{"compound": "Ga2NP", "space_group": "P3m1", "system": "on the lattice of Al2NP", "method": "DFT (PBE)", "lowest zone-center optical phonon frequency (negative if imaginary) [1/cm]": 84.31}
{"compound": "Ba2YZn4O8", "space_group": "Cmmm", "method": "MACE-MPA-0 (machine-learned potential)", "lowest zone-center optical phonon frequency (negative if imaginary) [1/cm]": -123.4}